## gas-phase dissociation BCl3(py) → BCl2(py) + Cl, py: pyridine
PBE0-D3(BJ)//ωB97X-D3(BJ) results
remark: not checked against measurements
0 K bond dissociation energy: 3.58 eV

## the gas-phase dissociation Mo(C6H6)2 → Mo(C6H6) + C6H6
B2GP-PLYP-D3(BJ)//ωB97X-D3(BJ) results
remark: not checked against measurements
0 K bond dissociation energy: 3.78 eV

## the gas-phase dissociation Si(OH)3(OMe) → Si(OH)3 + OCH3
CCSD(T)//ωB97X-D3(BJ) results
remark: not checked against measurements
0 K bond dissociation energy: 5.40 eV

## gas-phase dissociation TiCpF3 → TiF3 + Cp
B2GP-PLYP-D3(BJ)//ωB97X-D3(BJ) results
remark: not checked against measurements
0 K bond dissociation energy: 3.28 eV

## gas-phase dissociation Al(EtCp)Me → Al(EtCp) + CH3
PBE0-D3(BJ)//ωB97X-D3(BJ) results
remark: not checked against measurements
0 K bond dissociation energy: 1.14 eV

## the gas-phase dissociation Si(CH2SiMe3)Cl3 → Si(CH2SiMe3)Cl2 + Cl
r2SCAN-D4//ωB97X-D3(BJ) results
remark: not checked against measurements
0 K bond dissociation energy: 4.65 eV

## the gas-phase dissociation SiCl3(OSiH3) → SiCl3 + SiH3O
CCSD(T)//ωB97X-D3(BJ) results
remark: not checked against measurements
0 K bond dissociation energy: 5.90 eV

## the gas-phase dissociation BiMe → Bi + CH3
r2SCAN-D4//ωB97X-D3(BJ) results
remark: not checked against measurements
0 K bond dissociation energy: 1.66 eV

## gas-phase dissociation TaCl4(acac) → TaCl4 + acac, acac: acetylacetonato
PBE0-D3(BJ)//ωB97X-D3(BJ) results
remark: not checked against measurements
0 K bond dissociation energy: 4.26 eV

## the gas-phase dissociation COCl2 → CCl2 + O
PBE0-D3(BJ)//ωB97X-D3(BJ) results
remark: not checked against measurements
0 K bond dissociation energy: 7.25 eV

## splitting of a free CF₂I molecule into neutral CFI and F fragments
r2SCAN-D4//ωB97X-D3(BJ) results
remark: not checked against measurements
0 K bond dissociation energy: 4.36 eV

## the gas-phase dissociation SbH2(tBu) → SbH2 + tBu
PBE0-D3(BJ)//ωB97X-D3(BJ) results
remark: not checked against measurements
0 K bond dissociation energy: 1.94 eV

## gas-phase dissociation ZnH(SiMe3) → ZnH + SiMe3
ωB97M-V//ωB97X-D3(BJ) results
remark: not checked against measurements
0 K bond dissociation energy: 2.93 eV

## gas-phase dissociation n-C6H14 → CH3CH2CHCH2CH2CH3 + H, parent molecule: hexane
r2SCAN-D4//ωB97X-D3(BJ) results
remark: not checked against measurements
0 K bond dissociation energy: 3.93 eV

## splitting of a free BCl₂(PH₃) molecule into neutral BCl(PH₃) and Cl fragments
B2GP-PLYP-D3(BJ)//ωB97X-D3(BJ) results
remark: not checked against measurements; a ground state's spin is unsure; a ligand is only loosely held, with no true bond
0 K bond dissociation energy: 4.35 eV

## the gas-phase dissociation LaCl2(OMe) → LaCl(OMe) + Cl
r2SCAN-D4//ωB97X-D3(BJ) results
remark: not checked against measurements
0 K bond dissociation energy: 5.27 eV

## gas-phase dissociation TeMeBr → TeMe + Br
CCSD(T)//ωB97X-D3(BJ) results
remark: not checked against measurements
0 K bond dissociation energy: 2.11 eV

## gas-phase dissociation Mg(tBu)Cl → Mg(tBu) + Cl
CCSD(T)//ωB97X-D3(BJ) results
remark: not checked against measurements
0 K bond dissociation energy: 4.82 eV

## gas-phase dissociation Ir(CO)(PMe3) → Ir(CO) + PMe3
PBE0-D3(BJ)//ωB97X-D3(BJ) results
remark: not checked against measurements
0 K bond dissociation energy: 2.42 eV

## gas-phase dissociation GaCl2(dmae) → GaCl2 + dmae, dmae: 2-dimethylaminoethoxo
B2GP-PLYP-D3(BJ)//ωB97X-D3(BJ) results
remark: not checked against measurements
0 K bond dissociation energy: 5.02 eV

## gas-phase dissociation HfCl2(OMe)2 → HfCl(OMe)2 + Cl
ωB97M-V//ωB97X-D3(BJ) results
remark: not checked against measurements
0 K bond dissociation energy: 5.36 eV

## gas-phase HfCl₃(OSiH₃) fragmentation yielding HfCl₃ and SiH₃O
B2GP-PLYP-D3(BJ)//ωB97X-D3(BJ) results
remark: not checked against measurements
0 K bond dissociation energy: 6.25 eV

## splitting of a free IrCl₄ molecule into neutral IrCl₃ and Cl fragments
CCSD(T)//ωB97X-D3(BJ) results
remark: not checked against measurements
0 K bond dissociation energy: 2.16 eV

## the gas-phase dissociation InHI2 → InI2 + H
PBE0-D3(BJ)//ωB97X-D3(BJ) results
remark: not checked against measurements
0 K bond dissociation energy: 2.54 eV

## splitting of a free IrF(CO) molecule into neutral Ir(CO) and F fragments
PBE0-D3(BJ)//ωB97X-D3(BJ) results
remark: not checked against measurements
0 K bond dissociation energy: 4.18 eV

## gas-phase In(CF₃)₃ fragmentation yielding In(CF₃)₂ and CF₃
PBE0-D3(BJ)//ωB97X-D3(BJ) results
remark: not checked against measurements
0 K bond dissociation energy: 2.27 eV

## gas-phase dissociation InMe2(NEt2) → InMe2 + NEt2
ωB97M-V//ωB97X-D3(BJ) results
remark: not checked against measurements
0 K bond dissociation energy: 2.66 eV

## the gas-phase dissociation Mo(EtCp)(NO) → Mo(EtCp) + NO
ωB97M-V//ωB97X-D3(BJ) results
remark: not checked against measurements; a ground state's spin is unsure
0 K bond dissociation energy: 3.25 eV

## gas-phase CF₃CO fragmentation yielding CF₃ and CO, parent molecule: trifluoroacetyl radical
r2SCAN-D4//ωB97X-D3(BJ) results
remark: not checked against measurements
0 K bond dissociation energy: 0.44 eV

## gas-phase dissociation TiCl3(NMe2) → TiCl2(NMe2) + Cl
B2GP-PLYP-D3(BJ)//ωB97X-D3(BJ) results
remark: not checked against measurements
0 K bond dissociation energy: 4.32 eV

## splitting of a free SeOF molecule into neutral SeO and F fragments
PBE0-D3(BJ)//ωB97X-D3(BJ) results
remark: not checked against measurements
0 K bond dissociation energy: 3.36 eV

## the gas-phase dissociation RuCpH(CO)2 → RuCp(CO)2 + H
B2GP-PLYP-D3(BJ)//ωB97X-D3(BJ) results
remark: not checked against measurements
0 K bond dissociation energy: 3.19 eV